Within r²SCAN on HSE06 geometries, F on the C site next to a Si monovacancy (F$_\text{C}$–V$_\text{Si}$) in 4H-SiC (4H polytype, charge 0, spin 1/2, on the hexagonal site of C and the quasi-cubic site of Si, about C1 symmetry, nucleus: C with 4 Si at 1.87 to 1.90 Å, 2.93 Å from the atom with the most spin) (remark: in a test radical the isotropic part was over 25% off the all-electron value) is found to have a ¹³C isotropic hyperfine parameter a$_{iso}$ of 16.4 MHz and an axial component b of the carbon-13 hyperfine tensor (A∥ = a + 2b) of 3.19 MHz.